RaLuAgS3 [#12] was studied in DFT (r2SCAN), where its electron effective mass along b equals 0.33 mₑ, its effective electron mass at 2° to the c direction equals 0.41 mₑ and its electron eff. mass (2° off the (100) normal) equals 1.1 mₑ.
CsKS [Pnma] was studied in r2SCAN+rVV10, where its number of electrons in occupied 5p states per Cs atom equals 5.9, its VBM-referenced center of mass of the occupied Cs 5p partial DOS equals -8.30 eV, its number of electrons in occupied 3p states per K atom equals 6.0, its VBM-referenced center of mass of the occupied K 3p partial DOS equals -13.28 eV, its number of electrons in occupied 3p states per S atom equals 5.4 and its VBM-referenced center of mass of the occupied S 3p partial DOS equals -0.35 eV.
Rb4IBr3 [#65] was studied in r2SCAN+rVV10 shifted to the HSE06 gap, where its refractive index n (λ → ∞) equals 1.63, its ε_∞ equals 2.66, its n(589 nm) equals 1.66, its zero-frequency electronic birefringence Δn(0) equals 0.001, its birefringence Δn at 589 nm equals 0.001 and its reciprocal dispersive power equals 34.
CsBiCr2O8 [#12] was studied in DFT (r2SCAN), where its average atomic basin volume of cesium from Bader analysis equals 37.1 Å3, its average atomic basin volume of bismuth from Bader analysis equals 17.4 Å3, its average atomic basin volume of chromium from Bader analysis equals 7.4 Å3 and its average atomic basin volume of oxygen from Bader analysis equals 18.2 Å3.
SrAg3Se3 [R-3] was studied in r2SCAN+rVV10, where its CIELAB lightness equals 43, its CIE a* equals -3, its CIELAB yellow-blue coordinate b* equals -14 and its C* equals 14.
CuCo2(PO4)2 [#2] was studied in r2SCAN+U, where its mean Cu spin moment together with the spin it induces in its surroundings equals 1 μB and its mean Co spin moment together with the spin it induces in its surroundings equals 3 μB.
Within DFT (r2SCAN), La2NbO5 [#62] is found to have a number of electrons in occupied 5d states per La atom of 1.1, a La 5d-band center vs. E_F (occupied states) of -5.69 eV, a number of electrons in occupied 4f states per La atom of 0.2, a La 4f-band center vs. E_F (occupied states) of -4.61 eV, a number of electrons in occupied 4d states per Nb atom of 2.8 and a Nb 4d-band center vs. E_F (occupied states) of -5.76 eV.
The 193Ir Mössbauer spectrum of Nb2Ru5Ir [Pbam] was studied in DFT (r2SCAN), where its Ir Mössbauer isomer shift with respect to iridium metal equals 1.30 mm/s.
Sc5MgZn4 [#123] was studied in DFT (r2SCAN), where its density of states at the Fermi level equals 0.85 per eV per atom.
Sr2TiMoO6 [P21/c] was studied in r2SCAN+U, where its V_zz(Sr) equals -1.81 ×10²¹ V/m², its strontium electric field gradient (EFG) asymmetry parameter equals 0.23, its size of the Sr NMR quadrupolar coupling C_Q equals 13.4 MHz, its highest NQR transition frequency for Sr equals 2.22 MHz, its V_zz(Ti) equals -3.15 ×10²¹ V/m² and its titanium electric field gradient (EFG) asymmetry parameter equals 0.34.
Within r2SCAN+rVV10 shifted to the HSE06 gap, Rb2Hg3Sn2S8 [#14] is found to have a theoretical absorption threshold measured from the band-gap energy of 0.08 eV, an optical absorption edge at 10 μm⁻¹ (direct transitions only) of 3.48 eV, a direct contribution to the absorption coefficient at 589 nm of 0.00 per μm and a theoretical maximum power conversion efficiency of a 0.5 μm thick solar cell from direct absorption of 6.8 %.
Zr5Ge2Bi2 [#64] was studied in DFT (r2SCAN), where its Re(ε) at 633 nm equals 4.2 and its absorptive part ε_2 of the complex permittivity for 633 nm light equals 15.
TlCd3Cl7 [#12] was studied in r2SCAN+rVV10, where its volume per atom equals 24 Å^3/atom.
Within DFT (r2SCAN), CaInAl [P-6m2] is found to have an average atomic basin volume of calcium from Bader analysis of 14.9 Å3, an average atomic basin volume of indium from Bader analysis of 36.1 Å3 and an average atomic basin volume of aluminum from Bader analysis of 23.1 Å3.
Ti2NbC [C2/m] was studied in DFT (r2SCAN), where its interband ε_2 at 3 eV equals 18 and its interband ε_2 at 5 eV equals 10.
Within DFT (r2SCAN), Bi6MgO8(SO4)2 [#5] is found to have a stiffness coefficient c46 of -3.6 GPa.
Within r2SCAN+rVV10 shifted to the HSE06 gap, Cs2GaNpBr6 [#12] is found to have an optical absorption edge at 1 μm⁻¹ (direct transitions only) of 3.58 eV, a theoretical absorption threshold measured from the band-gap energy of 0.30 eV, an optical absorption edge at 10 μm⁻¹ (direct transitions only) of 4.59 eV, a direct contribution to the absorption coefficient at 589 nm of 0.00 per μm and a theoretical maximum power conversion efficiency of a 0.5 μm thick solar cell from direct absorption of 0.8 %.
Within DFT (r2SCAN), Zr8C3As2N3 [#164] is found to have a density of states at the Fermi level of 0.21 per eV per atom.
Within DFT (r2SCAN), Fe2Rh3Pd [#123] is found to have a plasma energy ħω_p of 5.27 eV, an rms Fermi velocity ⟨v_F²⟩^(1/2) of 5.72 ×10⁵ m/s, a ρλ of 12.2 ×10⁻¹⁶ Ω m², a minimum unscreened plasma frequency of 4.02 eV, a ħω_p (max) of 5.79 eV and a resistivity–mean free path product along the best axis of 9.81 ×10⁻¹⁶ Ω m².
Within DFT (r2SCAN), RbCdAsO4 [#11] is found to have an energy offset between the first and second valence bands of 0.00 eV.
Within r2SCAN+U, La2CoPdO6 [R-3] is found to have an electron effective mass m_n* (density of states) of 6.3 mₑ, a conduction band effective density of states N_c at room temperature of 3.9e+20 per cm³, an E(next same-spin CB) − E(lowest CB) of 0.11 eV, a hole effective mass of 1.8 mₑ, a hole density-of-states effective mass of 2.1 mₑ and an effective density of states for holes at room temperature of 7.4e+19 per cm³.
Within DFT (r2SCAN), Zr3Ni8Al [#160] is found to have a volume per atom of 13 Å^3/atom.
Within DFT (r2SCAN), Sc3Fe2Si4 [C2/m] is found to have a worst-axis resistivity scaling figure of merit ρ_0 × λ of 58.8 ×10⁻¹⁶ Ω m².
Within DFT (r2SCAN), MnRh5Al4 [#123] is found to have a plasma energy ħω_p of 4.00 eV, an rms Fermi velocity ⟨v_F²⟩^(1/2) of 7.27 ×10⁵ m/s, a ρλ of 24.2 ×10⁻¹⁶ Ω m², a minimum unscreened plasma frequency of 3.52 eV, a ħω_p (max) of 4.22 eV and a resistivity–mean free path product along the best axis of 21.8 ×10⁻¹⁶ Ω m².
Zr5AlPb2 [#140] was studied in DFT (r2SCAN), where its total magnetic moment per atom equals 0.1 Bohr magnetons per atom.
Within DFT (r2SCAN), CuAu2Zn [#123] is found to have a Cu 3d projected DOS at the Fermi level (states/eV per Cu atom) of 0.10, an Au 5d projected DOS at the Fermi level (states/eV per Au atom) of 0.068 and a Zn 3d projected DOS at the Fermi level (states/eV per Zn atom) of 0.006.
Within DFT (r2SCAN), Ca3ZnN [#221] is found to have a volume per atom of 23 Å^3/atom.
Ba2Pd4CuGe3 [#115] was studied in DFT (r2SCAN), where its V_zz(Ba) equals 3.00 ×10²¹ V/m², its barium electric field gradient (EFG) asymmetry parameter equals 0.20, its size of the Ba NMR quadrupolar coupling C_Q equals 17.1 MHz, its highest NQR transition frequency for Ba equals 8.61 MHz, its V_zz(Cu) equals 2.37 ×10²¹ V/m² and its copper electric field gradient (EFG) asymmetry parameter equals 0.00.
CaYCuSe3 [#11] was studied in r2SCAN shifted to the HSE06 gap, where its refractive index at 589 nm in a direction 29° from the a axis equals 2.72, its b-axis refractive index at 589 nm equals 2.82 and its RI at 589 nm (41° from the c axis) equals 2.83.
HfZn2Sn [P4/mmm] was studied in DFT (r2SCAN), where its plasma energy ħω_p equals 5.97 eV, its rms Fermi velocity ⟨v_F²⟩^(1/2) equals 8.81 ×10⁵ m/s, its ρλ equals 13.5 ×10⁻¹⁶ Ω m², its minimum unscreened plasma frequency equals 5.96 eV, its ħω_p (max) equals 5.97 eV and its resistivity–mean free path product along the best axis equals 13.5 ×10⁻¹⁶ Ω m².
Within DFT (r2SCAN), Pt3Zn10 [Cm] is found to have a volume per atom of 14 Å^3/atom.
Within DFT (r2SCAN), La10Bi8O27 [#1] is found to have a mean Bader charge on lanthanum atoms of 2.17 e, a mean Bader charge on bismuth atoms of 1.73 e and a mean Bader charge on oxygen atoms of -1.32 e.